{"formula": "atomic F adsorbed on dried amorphous SiO2, with strained, exposed Si and 1.4 free OH per nm²", "case": "coverage 0.69 per nm²", "xc": "r2SCAN+rVV10", "remark": "this method missed its lab check; one small patch, and a learned potential made the glass; the surface is metastable, as it has a lower form", "adsorption energy E_ads (negative = exothermic) [eV]": -3.13, "adsorption energy referenced to half a gas-phase F₂ molecule [eV]": -2.27}
{"formula": "Si(100)-(2×1) with one Cl on each dimer atom and adsorbed CH₂", "case": "coverage 0.85 per nm², intact", "xc": "RPBE-D3//r2SCAN+rVV10", "remark": "not checked against measurements; distant slab atoms move, so it may depend on the cell's size; at best metastable, as a reacted form is lower in r2SCAN+rVV10", "adsorption energy E_ads (negative = exothermic) [eV]": -1.69}